Computed values

crystal, case, functional, remark, result
"monoclinic Hf0.5Zr0.5O2, space group P21/c, doped with scandium (6.25% of cation sites) and containing 1.56% compensating oxygen vacancies", "coherent with the (111) plane of the polar phase at 0% biaxial strain, in its own most stable orientation, one SQS supercell (Hf15Zr15Sc2O63)", DFT (r2SCAN), not checked against measurements; the monoclinic phase is strongly distorted, minimum pseudocubic lattice parameter 5.081 Å; length of the middle pseudocubic axis 5.190 Å; longest cell edge in the pseudocubic setting 5.402 Å
B4 zinc oxide, "nitrogen-on-oxygen substitution (N_O), charge -1, defect conc. 1E20 cm-3, w/o free-carrier scattering", PBEsol (partly with r²SCAN force constants) + T-matrix and Boltzmann transport, the same calculation in r2SCAN missed its lab check on dopants that give free carriers; the defect's scattering is probably a little low; the longest shear waves are probably too slow, average phonon-defect scattering rate at 0.5 THz due to force-constant changes only 0.0039 ns⁻¹; average phonon-defect scattering rate at 1 THz due to force-constant changes only 0.063 ns⁻¹
β-Si3N4 (0001) with surface densities of 6.0 nm⁻² for OH and 6.0 nm⁻² for NH, "N atom (in C8H25HfN4; bonded to H, 2 C and Hf; donating an H bond to O) of reacted Hf(NMe2)4 (turned into C8H25HfN4 (with H from the slab, on O)), θ = 0.67 nm⁻²", r²SCAN ΔSCF on r²SCAN+rVV10 geometries, "not checked against measurements; the surface is metastable, as it has a lower form; other products may be lower", "N 1s XPS peak shift in binding energy, with N bonded to 2 C and one Hf in vapor-phase Hf(NMe2)4 set to zero 2.79 eV; initial-state N 1s binding energy shift (vs. N bound to 2 C and Hf in gaseous TDMAH) 3.09 eV; part of the N 1s core-level shift arising from screening of the core hole, referenced to N bonded to 2 C and Hf in tetrakis(dimethylamino)hafnium vapor -0.30 eV"
the product complex of the gas-phase silylation Mo(CH2CHCH2)Cp(CO)2 + Si2H6 → Mo(SiH3)Cp(CO)2 + SiH3CH2CHCH2, singlet, ωB97X-D3(BJ), -, Si–C distance (bond formed in the reaction) 1.88 Å; Si-C Mayer bond order (bond formed by the reaction) 1.05